First-principles data

[Boltzmann equation in r2SCAN] Cs2TcF6 (cesium technetium fluoride) (P-3m1) (remark: without scattering by spins): ratio of largest to smallest principal lattice thermal conductivity at room temperature from the phonon Boltzmann equation at the r²SCAN level = 1.40, minimum over directions of the lattice thermal conductivity κ_l at room temperature from r2SCAN Boltzmann transport = 0.81 W/(m·K), κ_l,avg (300 K, phonon BTE, r2SCAN) = 1.02 W/(m·K)
[Boltzmann equation in r2SCAN] ordered MgSe0.2S0.8 (I4/mmm): ratio of largest to smallest principal lattice thermal conductivity at room temperature from the phonon Boltzmann equation at the r²SCAN level = 1.46, minimum over directions of the lattice thermal conductivity κ_l at room temperature from r2SCAN Boltzmann transport = 5.80 W/(m·K), mean fractional phonon linewidth ⟨Γ/ω⟩ at room temperature from r²SCAN = 2.1 %, κ_l,avg (300 K, phonon BTE, r2SCAN) = 7.59 W/(m·K)
[Boltzmann equation in r2SCAN] CrY2SbO7 (Imma) (remark: without scattering by spins): ratio of largest to smallest principal lattice thermal conductivity at room temperature from the phonon Boltzmann equation at the r²SCAN level = 1.21, minimum over directions of the lattice thermal conductivity κ_l at room temperature from r2SCAN Boltzmann transport = 3.46 W/(m·K), κ_l,avg (300 K, phonon BTE, r2SCAN) = 3.94 W/(m·K)
[Boltzmann equation in r2SCAN+rVV10] HfAsTe (Immm) (remark: without scattering by electrons; metallic, and in good metals electrons carry most of the heat; the lattice part leaves out scattering by electrons, so may be too high): ratio of largest to smallest principal lattice thermal conductivity at room temperature from the phonon Boltzmann equation at the r²SCAN level = 1.41, minimum over directions of the lattice thermal conductivity κ_l at room temperature from r2SCAN Boltzmann transport = 10.83 W/(m·K), isotropically averaged lattice contribution to the thermal conductivity at room temperature (vdW-corrected r2SCAN) = 13.55 W/(m·K)
[Boltzmann equation in r2SCAN] FeTi2O5 (iron titanium oxide) (Cmcm) (remark: without scattering by spins): ratio of largest to smallest principal lattice thermal conductivity at room temperature from the phonon Boltzmann equation at the r²SCAN level = 1.21, lattice thermal conductivity along the least conductive direction at room temperature (r2SCAN) = 6.11 W/(m·K), κ_l,avg (300 K, phonon BTE, r2SCAN) = 6.81 W/(m·K)
[Boltzmann equation in r2SCAN] PtVO4 (I41md) (remark: without scattering by spins): ratio of largest to smallest principal lattice thermal conductivity at room temperature from the phonon Boltzmann equation at the r²SCAN level = 1.57, minimum over directions of the lattice thermal conductivity κ_l at room temperature from r2SCAN Boltzmann transport = 19.24 W/(m·K), average lattice thermal conductivity at room temperature (r2SCAN) = 22.87 W/(m·K)
[Boltzmann equation in r2SCAN] ZnBe2Se3 (zinc beryllium selenide) (Cc): ratio of largest to smallest principal lattice thermal conductivity at room temperature from the phonon Boltzmann equation at the r²SCAN level = 1.16, minimum over directions of the lattice thermal conductivity κ_l at room temperature from r2SCAN Boltzmann transport = 17.50 W/(m·K), mean fractional phonon linewidth ⟨Γ/ω⟩ at room temperature from r²SCAN = 0.6 %, κ_l,avg (300 K, phonon BTE, r2SCAN) = 19.24 W/(m·K)
[Boltzmann equation in r2SCAN] PdIr2F9 (palladium iridium fluoride) (P321) (remark: without scattering by electrons or spins): ratio of largest to smallest principal lattice thermal conductivity at room temperature from the phonon Boltzmann equation at the r²SCAN level = 1.77, minimum over directions of the lattice thermal conductivity κ_l at room temperature from r2SCAN Boltzmann transport = 3.04 W/(m·K), average lattice thermal conductivity at room temperature (r2SCAN) = 3.82 W/(m·K)
[Boltzmann equation in r2SCAN] InCuSiTe4 (I-4): ratio of largest to smallest principal lattice thermal conductivity at room temperature from the phonon Boltzmann equation at the r²SCAN level = 1.48, minimum over directions of the lattice thermal conductivity κ_l at room temperature from r2SCAN Boltzmann transport = 3.60 W/(m·K), mean fractional phonon linewidth ⟨Γ/ω⟩ at room temperature from r²SCAN = 1.2 %, κ_l,avg (300 K, phonon BTE, r2SCAN) = 4.18 W/(m·K)
[Boltzmann equation in r2SCAN] Zn2GeS4 (I-42m): ratio of largest to smallest principal lattice thermal conductivity at room temperature from the phonon Boltzmann equation at the r²SCAN level = 1.62, minimum over directions of the lattice thermal conductivity κ_l at room temperature from r2SCAN Boltzmann transport = 10.37 W/(m·K), mean fractional phonon linewidth ⟨Γ/ω⟩ at room temperature from r²SCAN = 1.4 %, κ_l,avg (300 K, phonon BTE, r2SCAN) = 12.52 W/(m·K)
[Boltzmann equation in r2SCAN+rVV10] Ba3Cd2P4 (barium cadmium phosphide) (C2/m) (remark: without scattering by electrons): ratio of largest to smallest principal lattice thermal conductivity at room temperature from the phonon Boltzmann equation at the r²SCAN level = 1.50, minimum over directions of the lattice thermal conductivity κ_l at room temperature from r2SCAN Boltzmann transport = 1.97 W/(m·K), κ_l,avg (300 K, phonon BTE, r2SCAN) = 2.40 W/(m·K)
[Boltzmann equation in r2SCAN+rVV10] K2MnS2 (potassium manganese sulfide) (Ibam) (remark: without scattering by spins): ratio of largest to smallest principal lattice thermal conductivity at room temperature from the phonon Boltzmann equation at the r²SCAN level = 2.44, minimum over directions of the lattice thermal conductivity κ_l at room temperature from r2SCAN Boltzmann transport = 1.17 W/(m·K), isotropically averaged lattice contribution to the thermal conductivity at room temperature (vdW-corrected r2SCAN) = 1.95 W/(m·K)
[Boltzmann equation in r2SCAN+rVV10] Ag2HgSnTe4 (I-42m) (remark: without scattering by electrons): ratio of largest to smallest principal lattice thermal conductivity at room temperature from the phonon Boltzmann equation at the r²SCAN level = 1.04, minimum over directions of the lattice thermal conductivity κ_l at room temperature from r2SCAN Boltzmann transport = 0.67 W/(m·K), isotropically averaged lattice contribution to the thermal conductivity at room temperature (vdW-corrected r2SCAN) = 0.70 W/(m·K)
[Boltzmann equation in r2SCAN] Sc4Ga2O (scandium gallium oxide) (I4/mmm) (remark: without scattering by electrons; metallic, and in good metals electrons carry most of the heat; the lattice part leaves out scattering by electrons, so may be too high): ratio of largest to smallest principal lattice thermal conductivity at room temperature from the phonon Boltzmann equation at the r²SCAN level = 2.92, lattice thermal conductivity along the least conductive direction at room temperature (r2SCAN) = 2.87 W/(m·K), κ_l,avg (300 K, phonon BTE, r2SCAN) = 6.55 W/(m·K)
[Boltzmann equation in r2SCAN] Hf3RhO (hafnium rhodium oxide) (Cmcm) (remark: without scattering by electrons; metallic, and in good metals electrons carry most of the heat; the lattice part leaves out scattering by electrons, so may be too high): ratio of largest to smallest principal lattice thermal conductivity at room temperature from the phonon Boltzmann equation at the r²SCAN level = 1.66, minimum over directions of the lattice thermal conductivity κ_l at room temperature from r2SCAN Boltzmann transport = 2.68 W/(m·K), average lattice thermal conductivity at room temperature (r2SCAN) = 3.6 W/(m·K)
[Boltzmann equation in r2SCAN+rVV10] Cu3TaTe4 (P-43m): ratio of largest to smallest principal lattice thermal conductivity at room temperature from the phonon Boltzmann equation at the r²SCAN level = 1.00, minimum over directions of the lattice thermal conductivity κ_l at room temperature from r2SCAN Boltzmann transport = 5.00 W/(m·K), average frequency-normalised phonon broadening at room temperature from r2SCAN including dispersion interactions = 1.0 %, κ_l,avg (300 K, phonon BTE, r2SCAN) = 5.00 W/(m·K)
[Boltzmann equation in r2SCAN] Sr3Zn2P4 (strontium zinc phosphide) (C2/m) (remark: without scattering by electrons): ratio of largest to smallest principal lattice thermal conductivity at room temperature from the phonon Boltzmann equation at the r²SCAN level = 1.43, minimum over directions of the lattice thermal conductivity κ_l at room temperature from r2SCAN Boltzmann transport = 2.77 W/(m·K), average lattice thermal conductivity at room temperature (r2SCAN) = 3.32 W/(m·K)
[Boltzmann equation in r2SCAN+rVV10] BeCdPb2As4 (beryllium cadmium lead arsenide) (I-42m) (remark: without scattering by electrons; metallic, and in good metals electrons carry most of the heat; the lattice part leaves out scattering by electrons, so may be too high): ratio of largest to smallest principal lattice thermal conductivity at room temperature from the phonon Boltzmann equation at the r²SCAN level = 1.15, minimum over directions of the lattice thermal conductivity κ_l at room temperature from r2SCAN Boltzmann transport = 8.79 W/(m·K), isotropically averaged lattice contribution to the thermal conductivity at room temperature (vdW-corrected r2SCAN) = 9.6 W/(m·K)
[Boltzmann equation in r2SCAN] ordered InSb0.75P0.25 (Pmm2) (remark: without scattering by electrons): ratio of largest to smallest principal lattice thermal conductivity at room temperature from the phonon Boltzmann equation at the r²SCAN level = 1.18, minimum over directions of the lattice thermal conductivity κ_l at room temperature from r2SCAN Boltzmann transport = 9.52 W/(m·K), κ_l,avg (300 K, phonon BTE, r2SCAN) = 10.41 W/(m·K)
[Boltzmann equation in r2SCAN] SrRuO4 (I41/a) (remark: without scattering by spins): ratio of largest to smallest principal lattice thermal conductivity at room temperature from the phonon Boltzmann equation at the r²SCAN level = 1.18, minimum over directions of the lattice thermal conductivity κ_l at room temperature from r2SCAN Boltzmann transport = 1.58 W/(m·K), κ_l,avg (300 K, phonon BTE, r2SCAN) = 1.77 W/(m·K), r2SCAN orientationally averaged lattice thermal conductivity κ_lat for 50 nm grains at room temperature = 1.5 W/(m·K)
[Boltzmann equation in r2SCAN] MgCd7O8 (P3m1): ratio of largest to smallest principal lattice thermal conductivity at room temperature from the phonon Boltzmann equation at the r²SCAN level = 1.39, minimum over directions of the lattice thermal conductivity κ_l at room temperature from r2SCAN Boltzmann transport = 5.71 W/(m·K), mean relative phonon linewidth at room temperature (BTE, r2SCAN) = 1.51 %, κ_l,avg (300 K, phonon BTE, r2SCAN) = 6.45 W/(m·K)
[Boltzmann equation in r2SCAN] WMo2O6 (tungsten molybdenum oxide) (P42/mnm) (remark: without scattering by electrons or spins): ratio of largest to smallest principal lattice thermal conductivity at room temperature from the phonon Boltzmann equation at the r²SCAN level = 1.58, minimum over directions of the lattice thermal conductivity κ_l at room temperature from r2SCAN Boltzmann transport = 4.19 W/(m·K), κ_l,avg (300 K, phonon BTE, r2SCAN) = 5.81 W/(m·K)
[Boltzmann equation in r2SCAN] Cu3SbTe4 (I-42m) (remark: without scattering by electrons; metallic, and in good metals electrons carry most of the heat; the lattice part leaves out scattering by electrons, so may be too high): ratio of largest to smallest principal lattice thermal conductivity at room temperature from the phonon Boltzmann equation at the r²SCAN level = 1.24, minimum over directions of the lattice thermal conductivity κ_l at room temperature from r2SCAN Boltzmann transport = 5.13 W/(m·K), κ_l,avg (300 K, phonon BTE, r2SCAN) = 5.93 W/(m·K) [expt.: Cu3SbTe4 (phase not stated): thermal conductivity = 5 W/(m K) (300 K)]
[Boltzmann equation in r2SCAN] RuSn (P213): ratio of largest to smallest principal lattice thermal conductivity at room temperature from the phonon Boltzmann equation at the r²SCAN level = 1.00, minimum over directions of the lattice thermal conductivity κ_l at room temperature from r2SCAN Boltzmann transport = 5.04 W/(m·K), mean fractional phonon linewidth ⟨Γ/ω⟩ at room temperature from r²SCAN = 1.0 %, κ_l,avg (300 K, phonon BTE, r2SCAN) = 5.04 W/(m·K)